* tetragonal ordered Mg₀.₅Cd₀.₅S (P4̄m2), on the lattice of MgCdSe2: HSE second-order elastic constant C33 48.77 GPa, second-order elastic constant C44 27.43 GPa, Poisson's ratio (Hill) 0.224, longitudinal wave velocity of the polycrystalline aggregate 4.428 km s⁻¹, transverse sound velocity vt of the polycrystalline aggregate 2.641 km s⁻¹, Debye temperature from elastic constants 287.9 K